Computed values

Nd$_2$SbO$_2$ [I4/mmm, No. 139] ((110) plane strained biaxially by -1%) was studied in PET-OMat-S (machine-learned potential), where its volume per atom equals 22 A^3/atom.